First-principles data

Hf2RhCu3 [P4mm] / PET-MAD-S 1.6 (machine-learned potential) / volume: 15.2 Å³ per atom
Li2Ba2AsBi [Ama2] / HSE06 hybrid DFT / volume: 30.2 Å³ per atom
dihafnium silicide (Hf2Si) [I4/mcm] / r2SCAN meta-GGA / volume: 18.5 Å³ per atom
Pd8Ag [I4/mmm], (001)-plane biaxial strain: +1.2% / GFN1-xTB (tight binding) / volume: 16.2 Å³ per atom